Calculated properties

* K3Mo2Cl9 in P63/m: r²SCAN+U+rVV10 shifted to the HSE06 gap zero-frequency electronic refractive index 1.84, high-frequency dielectric constant 3.40, refractive index at 589 nm 1.89, long-wavelength refractive-index anisotropy 0.031, Δn(589 nm) 0.038, Abbe no. 23
* trigonal barium zinc oxide in P3<sub>1</sub>21: GW (G₀W₀@r²SCAN) calculated smallest direct band-gap energy E<sub>g</sub>,dir 4.40 eV, quasiparticle weight at the valence band maximum 0.76, quasi-particle pole strength at the conduction band bottom 0.83, calculated band gap with SOC 4.37 eV, calculated SOC-corrected minimum direct gap 4.40 eV
* tetragonal YNi<sub>2</sub>Zn<sub>2</sub> in I4/mmm: r²SCAN reflectivity (450 nm) 53 %, reflectivity (550 nm) 57 %, reflectivity (633 nm) 63 %, reflectivity (650 nm) 64 %
* Pb5S2Br6 in C2/m: r²SCAN shifted to the HSE06 gap+SOC calculated absorption threshold measured from the band-gap energy 0.33 eV, energy at which direct absorption first reaches 10 per micrometre 3.10 eV, direct contribution to the absorption coefficient at 589 nm 0.00 per μm, η<sub>max</sub> of an ideal 0.5 μm thick solar cell (direct transitions only) 12.6 %
* trigonal CaBiRuO<sub>6</sub> in P-31c: HSE06 calculated smallest direct band-gap energy E<sub>g</sub>,dir 2.14 eV
* MnPtTe4 in C2/m: r²SCAN+rVV10 slope of ln(magnetic moment) vs. ln(volume) 0.52, bulk modulus (K) 41.3 GPa
* orthorhombic YSc<sub>3</sub>Al<sub>4</sub> in Pmma: r²SCAN principal component of the electric field gradient at the yttrium site 2.98 ×10²¹ V/m², Y quadrupolar asymmetry parameter η<sub>Q</sub> 0.31
* orthorhombic YMnAlO<sub>5</sub> in Pbam: r²SCAN+U E(VB) − E(VB−1) in the spin channel of the valence-band maximum 0.01 eV
* monoclinic CdPt(PO<sub>4</sub>)<sub>2</sub> in C2/m: HSE06 calculated smallest direct band-gap energy E<sub>g</sub>,dir 3.64 eV, calculated band gap with SOC 3.39 eV, calculated SOC-corrected minimum direct gap 3.67 eV
* orthorhombic Sc<sub>2</sub>IrGa<sub>6</sub> in Cmmm: r²SCAN interband contribution to ε<sub>2</sub> at 3 eV 16, interband contribution to ε<sub>2</sub> at 5 eV 12
* tetragonal ZrNiAs<sub>2</sub> in P4/nmm: r²SCAN real part of the dielectric function at 633 nm -2.9, Im(ε) at 633 nm 24
* Y2Mo4Ga3C3 in C2/c: r²SCAN resistivity–mean free path product along the worst axis 35.2 ×10⁻¹⁶ Ω m²